DFT results

With DFT-PBEsol, we obtain for the Σ5 (210) symmetric tilt grain boundary about the [001] axis in L12 Al3Sc, with Mo substituting for Sc (0.89 at/nm² of solute) (remark: not checked against measurements) an E_seg at the most stable site vs. the same site type in bulk Al3Sc (negative if bound) of -0.39 eV. Calculations on the gas-phase dissociative ionization e⁻ + HfF(NH2) → HfF + NH2⁺ + 2 e⁻ with B2GP-PLYP-D3(BJ)//ωB97X-D3(BJ) (remark: not checked against measurements; the spin-orbit correction may lower a closed shell slightly too much) yield a thermochemical onset at 0 K of 15.51 eV. With DFT (r2SCAN), we obtain for an Li atom dissolved interstitially in amorphous Al3O3N (q = +1, mean over supercells) (remark: a learned potential made the glass) a Q_Bader(Li) at the saddle point of the migration path of 0.87 e, a total magnetization at the diffusion saddle point of 0 μB, a d_min(Li–X), X = any atom, migration saddle point of 1.79 Å and a strain energy of the glass at the transition state of migration of 1.64 eV. With r²SCAN-D4/SMD//B3LYP-D4, we obtain for the aqueous cleavage of the Si-O bond of Si(CH3)3-OSi(OH)3 (a cluster model of a silylated oxide or low-k film) by water (helped by acetic acid) (adduct-free direct pathway, 1 M etchant, 3 added explicit waters) (remark: this method missed its lab check; the change with temperature is unreliable) a lg(k/s⁻¹) per bond from Eyring theory at 80 °C and c(etchant) = 1 mol/L of -1.4. Calculations on the reaction Si-O + H2 → Si-H + H-O of one molecule with one Si-O bond in a-Si2N2O (scission of a representative 1.65 Å bond, with 1 O and 3 N around the attacked silicon and 2 Si subtending 115° at the leaving oxygen) with rev-vdW-DF2 on r²SCAN+rVV10 geometries (remark: not checked against measurements; a learned potential made the glass) yield a ΔE(free molecule + empty glass → pre-reaction complex) of 0.57 eV. Calculations on [Cu(C2H7NO)(H2O)2]⁺(aq) (T-shaped, singlet, ligand bound by 1 amine N, protonated at alcohol O; ligand, in any protonation state: ethanolamine) with B3LYP-D4/C-PCM with no outer waters yield a Cu–N(amine) bond length of 1.953 Å, a shortest Cu–Ow bond distance of 1.963 Å and a longest Cu–OH2 bond length of 2.408 Å. With scalar-relativistic Hartree-Fock, we obtain for the S + K system (two neutral atoms in free space) (lowest-lying state found, central collision (b = 0), energy in the centre-of-mass frame) (remark: not checked against measurements) a r_min at 1000 eV of 0.446 Å and a r_min at 3000 eV of 0.2855 Å. With PBE0-D3(BJ)//ωB97X-D3(BJ), we obtain for the electron-impact fragmentation of RhClBr gas into the cation RhCl⁺ and the atomic anion Br⁻ (remark: not checked against measurements) a thermochemical onset at 0 K of 8.37 eV. Calculations on aniline adsorbed on clean (100) surface of TiN (1.16 nm² periodic slab model) with r²SCAN+rVV10 (remark: not checked against measurements) yield a ΔE_ads for the molecularly adsorbed state (negative = stable) of -1.35 eV. Calculations on the electron-impact fragmentation of C2F3Cl gas into the cation CF2CCl⁺ and the atomic anion F⁻ (parent molecule: chlorotrifluoroethylene) with CCSD(T)//ωB97X-D3(BJ) (remark: not checked against measurements; a ground state's spin is unsure) yield a thermochemical onset at 0 K of 11.15 eV. Calculations on amorphous WN with one W atom replaced by Pd (unweighted average over sites) with DFT (r2SCAN) (remark: not checked against measurements; a learned potential made the glass) yield an E_sub with μ_Pd and μ_W set to the bulk elements of 1.07 eV. Calculations on decomposition of adsorbed CCHCCHC to adsorbed CHCCHC and adsorbed atomic carbon on the Ru(10-11) surface with harmonic transition-state theory on RPBE//rev-vdW-DF2 yield a log10(kf/s⁻¹) at 200 °C of 7.4, a log10(kf/s⁻¹) at 300 °C of 8.4, a log10(kf/s⁻¹) at 400 °C of 9.2 and a log10 of the reverse rate constant in s⁻¹ at 300 °C, per site at unit coverages of 1.7. With PBE0-D3(BJ)//ωB97X-D3(BJ), we obtain for the gas-phase EI fragmentation pathway MoH2 + e⁻ → MoH + H⁺ + 2e⁻ (remark: not checked against measurements) a thermochemical onset at 0 K of 15.94 eV. Calculations on the surface reaction CHC* → C2* + H* on the Si-terminated MnP-type RhSi(011) surface (axes b < a < c) with harmonic transition-state theory on optB88-vdW//rev-vdW-DF2 (remark: the same calculation in rev-vdW-DF2 missed its lab check on barriers) yield a log10(kf/s⁻¹) at 200 °C of -4.5, a log10(kf/s⁻¹) at 300 °C of -1.4, a log10(kf/s⁻¹) at 400 °C of 0.9 and a log10 of the reverse rate constant in s⁻¹ at 300 °C, per site at unit coverages of 4.4. With DFT-PBEsol, we obtain for polar orthorhombic (Pca21) HfO2 with Ti on 12.5% of the cation sites ((001) growth plane, -2% biaxial strain, disorder represented by a single quasi-random Hf28Ti4O64 supercell) (remark: not checked against measurements) a mean static k value at fixed strain of 23.8, an out-of-plane static dielectric constant at fixed strain of 24.2, an average high-frequency dielectric constant ε∞ of 5.47, a static dielectric tensor component ε11 at fixed strain, with 1 along the long axis a of 21.7, a static dielectric constant along b at fixed strain of 25.7 and an εc at fixed strain (static, polar axis) of 24.2. With LDA on r²SCAN+rVV10 geometries, we obtain for a freestanding (011)-oriented ZrO2 thin film 8 cation layers thick, cut from the ferroelectric orthorhombic Pca2_1 phase (polar axis c, with 1 × (O²⁻ added on the positive face and O²⁻ taken off on the negative face) per 38 Å² cell) (remark: not checked against measurements; includes the effect of the field from its faces' net charge; it may have no barrier to the lower form; only metastable) a slab energy in excess of the bulk crystal divided by the total area of both surfaces of 1.844 J/m2 and a ΔE vs. bulk monoclinic (P21/c) of 584.3 meV per cation.